Computed values

crystal  system  method  remark  activation energy of the reaction from the adsorbed state, from the local Arrhenius slope at 250 °C [eV]  log10 of the first-order rate constant for reaction of the adsorbed species, in s⁻¹, at 250 °C  log k_b (base 10, backward reaction, s⁻¹) at 250 °C  log10 of the reactive sticking coefficient at 250 °C
methyl-terminated amorphous SiO₂ with residual OH (2.8 Si-CH₃ and 1.4 OH per nm²), a model of SiOCH  reaction C2H3O2* + NH3 → AcOH + NH2* at a full inhibitor layer of acetic acid (bound by AcOH + OH* → C2H3O2* + H2O; 0.7 per nm²), in-plane cell area 1.45 nm², pressure of the gas 10 Pa  transition-state theory on rev-vdW-DF2//r²SCAN+rVV10  r2SCAN+rVV10 missed its lab check on layers' densities and losses; one patch of a glass that a learned potential made; the slab may have a lower form  0.50  7.7  9.1  -7.2